## CO2 (space group Pa-3), at 2 GPa
r2SCAN-L results
remark: doubtful
directionally averaged hole effective mass (harmonic mean): 4.258 m_e

## CdNi2Br6 (space group P-31m)
rVV10 results
remark: doubtful
directionally averaged hole effective mass (harmonic mean): 0.943 m_e

## elemental selenium (Se) (space group R-3), at 1.5 GPa
r2SCAN+rVV10 results
remark: doubtful
directionally averaged hole effective mass (harmonic mean): 1.784 m_e
measured: Se (trigonal, P3121) at ambient pressure: hole mass 1.4 m_e (density-of-states)

## Cd5SeTe4 (space group I-4), +6.75% shear strain between [110] and [001]
r2SCAN+D3(BJ) results
directionally averaged hole effective mass (harmonic mean): 0.232 m_e

## NaSbTe2 (space group P1), P1 order with 58% unlike pairs
PBEsol results
directionally averaged hole effective mass (harmonic mean): 0.686 m_e
energy relative to the ordered C2/c structure: 4.829 meV per atom

## TiSiO4 (space group Cmmm)
WC results
directionally averaged hole effective mass (harmonic mean): 1.796 m_e

## In3GaTe4, isolated sheet, +1.5% uniaxial strain along a shortest lattice vector
r2SCAN results
directionally averaged hole effective mass (harmonic mean): 3.039 m_e
strain energy: 1.263 meV per atom
2D uniaxial stress σ (positive in tension): 0.696 N/m

## C2H2BClF3N (space group P-1), at 0.5 GPa
r2SCAN+D3(BJ) results
remark: doubtful
directionally averaged hole effective mass (harmonic mean): 4.495 m_e